DFT results

HSE06 ΔSCF on r²SCAN+rVV10 geometries run on a-HfO2 with OH coverage of 6.7 nm⁻², surface Hf atom (bonded to 6 O, and to O of the adsorbate; 3.3 Å below the adsorbate-free surface's top heavy atom) beside intact adsorbed Co(CO)3(NO), adsorption density 0.84 nm⁻² (remark: its lab check passed, but had no case like this; one small patch, and a learned potential made the glass; its calibration, in a metal, may not carry over; less sure, as electrons probably drifted into a level that the hole pulls down; less sure for a transition metal in a compound) finished: Hf 4f7/2 core ionization energy (relative to the vacuum level of the surface with no adsorbate, calibrated using one experimental peak) = 20.83 eV